Calculated properties

formula & case & method & ΔQ (-1/-2) [amu^½ Å] & peak atomic displacement for the -1/-2 charge-state pair [angstrom] \\
\hline
baddeleyite-type HfO$_{2}$ & Hg substituting for Hf (Hg$_{Hf}$), total magnetic moment 1 μB for q = -1 and 0 μB for q = -2 & HISS & 3.20 & 0.16 \\